Calculated properties

r²SCAN molecular dynamics predicts that the Al primary knock-on atom (PKA) in cubic aluminum arsenide (F-43m) (primary knock-on atom with 4 bonds to As, directed along [-1 -0.72 0.65], 11° from head-on with a bonded neighbor, aimed 0.5 Å wide of the As atom 2.4 Å ahead, 144-atom system at 0 K) (remark: not checked against measurements; from the kinematics of one head-on collision with a free atom) has a threshold H ion energy for any lasting displacement damage of 156 eV, a threshold He ion energy for any lasting displacement damage of 48.0 eV, a threshold B ion energy for any lasting displacement damage of 26.4 eV, a threshold F ion energy for any lasting displacement damage of 22.3 eV, a threshold Ar ion energy for any lasting displacement damage of 22.4 eV and a threshold As ion energy for any lasting displacement damage of 27.7 eV. r²SCAN molecular dynamics predicts that the P primary knock-on atom (PKA) in cubic gallium(III) phosphide (F-43m) (4-fold coordinated by Ga, 144 atoms in the cell, 0 K, knock-on direction ≈3° from [111] and 68° from an outward bond vector, Ga atom 4.0 Å ahead and 2.0 Å off that line) (remark: not checked against measurements; from the kinematics of one head-on collision with a free atom) has a threshold H ion energy for any lasting displacement damage of 93.4 eV, a threshold He ion energy for any lasting displacement damage of 28.1 eV, a threshold B ion energy for any lasting displacement damage of 14.9 eV, a threshold F ion energy for any lasting displacement damage of 12.1 eV, a threshold Ar ion energy for any lasting displacement damage of 11.6 eV and a threshold As ion energy for any lasting displacement damage of 13.8 eV.